| Formula | Case | Theory | Remark | Result |
|---|---|---|---|---|
| alpha-quartz O2Si | defect pair of arsenic on the silicon site and the fluorine interstitial | PBE0 | the host may rearrange around As_Si–F_i(-2); F_i can rearrange into a lower defect | association energy ((As_Si-F_i)^{2-} from As_Si^{1-} + F_i^{1-}, positive = bound) -0.47 eV |
| β-N4Si3 | defect pair of aluminum on the silicon site and oxygen on the nitrogen site | HSE06 hybrid DFT | - | association energy (E_F at the VBM, positive = bound) 0.74 eV; association energy (E_F at midgap, positive = bound) 1.34 eV |